Simulation summary

B3LYP-D4/C-PCM predicts that the first transition state in the aqueous oxidation of the Si-P bond of SiH2(OH)-PH2 (a cluster model of phosphorus-doped silicon) by peracetic acid (3 further explicit waters, etchant at 1 mol/L, multistep oxidation; at this point: P-O forms and O-O breaks) has a length of the Si–P bond to the leaving group of 2.277 Å and a magnitude of the imaginary wavenumber of 488 1/cm.
B3LYP-D4/C-PCM gives aqueous SiH2(OH)-PH2 (before any attack on the bond shown by the dash) a length of the Si–P bond to the leaving group of 2.260 Å.